Calculated properties

With r2SCAN+rVV10, we obtain for the ligand transfer F* + TiCl4 → Cl* + TiFCl3, which hands Cl to a top La atom (originally bonded to 9 F) on LaF<sub>3</sub>(0001) (1.33 nm² slab cell) (remark: other bonds change too; the saddle may be that of another motion) a Bader charge on the reacting La atom in the transition state of 2.36 e, a Bader charge on the reacting F atom in the transition state of -0.74 e, a Bader charge on the reacting Ti atom in the transition state of 2.19 e and a Bader charge on the reacting Cl atom in the transition state of -0.66 e.